{"compound": "Co2GeO4", "space_group": "I-42d, no. 122", "method": "r2SCAN", "shear modulus [GPa]": 31, "Young's modulus [GPa]": 86}
{"compound": "intermetallic Mn2Al5", "space_group": "P4/mbm, no. 127", "method": "r2SCAN", "shear modulus [GPa]": 68, "Young's modulus [GPa]": 168}
{"compound": "patronite VS4", "space_group": "C2/c", "method": "r²SCAN+rVV10", "shear modulus [GPa]": 11, "Young's modulus [GPa]": 29}
{"compound": "manganese nickel arsenide MnNiAs", "space_group": "P-62m, no. 189", "method": "r2SCAN", "shear modulus [GPa]": 52, "Young's modulus [GPa]": 136}
{"compound": "manganese hafnium molybdenum nitride Mn2Hf3MoN3", "space_group": "P4/mmm, no. 123", "method": "r2SCAN", "shear modulus [GPa]": 122, "Young's modulus [GPa]": 308}
{"compound": "titanium cobalt copper carbide Ti8Co2CuC8", "space_group": "I4/mmm, no. 139", "method": "r2SCAN", "shear modulus [GPa]": 160, "Young's modulus [GPa]": 390}
{"compound": "zircon-type GdVO4", "method": "r2SCAN", "shear modulus [GPa]": 49, "Young's modulus [GPa]": 130}
{"compound": "Tl2HgGeTe4", "space_group": "I-42m, no. 121", "method": "r²SCAN+rVV10", "shear modulus [GPa]": 13, "Young's modulus [GPa]": 33}
{"compound": "HfMnB4", "space_group": "P6/mmm", "method": "r2SCAN", "shear modulus [GPa]": 204, "Young's modulus [GPa]": 471}
{"compound": "tungsten beryllium carbide W2Be2C3", "space_group": "P63/mmc, no. 194", "method": "r2SCAN", "shear modulus [GPa]": 284, "Young's modulus [GPa]": 659}
{"compound": "CaCo2N2", "space_group": "P-3m1", "method": "r2SCAN", "shear modulus [GPa]": 81, "Young's modulus [GPa]": 202}
{"compound": "zirconium titanium niobium nitride ZrTi2Nb2N5", "space_group": "P-6m2, no. 187", "method": "r2SCAN", "shear modulus [GPa]": 197, "Young's modulus [GPa]": 484}
{"compound": "cesium nickel iron oxide Cs5Ni2Fe3O10", "space_group": "Cc, no. 9", "method": "r²SCAN+U", "shear modulus [GPa]": 16, "Young's modulus [GPa]": 45}
{"compound": "monoclinic WO2", "method": "r²SCAN+U", "shear modulus [GPa]": 105, "Young's modulus [GPa]": 275}
{"compound": "Ti3Ta3Mn6Ge5Si", "space_group": "P-62m, no. 189", "method": "r2SCAN", "shear modulus [GPa]": 91, "Young's modulus [GPa]": 225}
{"compound": "Mn2ZnAl", "space_group": "Fm-3m", "method": "r2SCAN", "shear modulus [GPa]": 37.8, "Young's modulus [GPa]": 98}
{"compound": "CrRu3Si4", "space_group": "R3", "method": "r2SCAN", "shear modulus [GPa]": 122, "Young's modulus [GPa]": 309}
{"compound": "CsCr2OsO6", "space_group": "Cmcm", "method": "r²SCAN+U", "shear modulus [GPa]": 26, "Young's modulus [GPa]": 69}
{"compound": "CuFeO(AsO4)", "space_group": "Pnnm, no. 58", "method": "r2SCAN", "shear modulus [GPa]": 36, "Young's modulus [GPa]": 93}
{"compound": "Mn11Pb2As6", "space_group": "P-3m1", "method": "r2SCAN", "shear modulus [GPa]": 27, "Young's modulus [GPa]": 71}
{"compound": "copper molybdenum oxide Cu2MoO5", "space_group": "I41/a, no. 88", "method": "r²SCAN+U", "shear modulus [GPa]": 35, "Young's modulus [GPa]": 95}
{"compound": "lithium vanadium phosphide Li5VP3", "space_group": "Imm2, no. 44", "method": "r2SCAN", "shear modulus [GPa]": 36, "Young's modulus [GPa]": 87}
{"compound": "sodium calcium nickel oxide NaCa5Ni4O12", "space_group": "C2, no. 5", "method": "r²SCAN+U", "shear modulus [GPa]": 72, "Young's modulus [GPa]": 182}
{"compound": "double perovskite Ba2YMoO6", "method": "r2SCAN", "shear modulus [GPa]": 71, "Young's modulus [GPa]": 184}
{"compound": "HfNbWFe3", "space_group": "R3m", "method": "r2SCAN", "shear modulus [GPa]": 76, "Young's modulus [GPa]": 200}
{"compound": "ScIrZnGa", "space_group": "F-43m", "method": "r2SCAN", "shear modulus [GPa]": 23, "Young's modulus [GPa]": 64}
{"compound": "manganese aluminum boride Mn3AlB", "space_group": "Pm-3m, no. 221", "method": "r2SCAN", "shear modulus [GPa]": 89, "Young's modulus [GPa]": 204}
{"compound": "Cr8Ga4CN3", "space_group": "P63/mmc, no. 194", "method": "r2SCAN", "shear modulus [GPa]": 104, "Young's modulus [GPa]": 251}
{"compound": "RhSCl", "space_group": "P3m1, no. 156", "method": "r2SCAN", "shear modulus [GPa]": 16, "Young's modulus [GPa]": 40}
{"compound": "Ti2VGa", "space_group": "Fm-3m", "method": "r2SCAN", "shear modulus [GPa]": 58, "Young's modulus [GPa]": 151}
{"compound": "cubic Laves phase SrPt2", "method": "r2SCAN", "shear modulus [GPa]": 55, "Young's modulus [GPa]": 146}
{"compound": "manganese germanide Mn4Ge", "space_group": "I4/m, no. 87", "method": "r2SCAN", "shear modulus [GPa]": 50, "Young's modulus [GPa]": 126}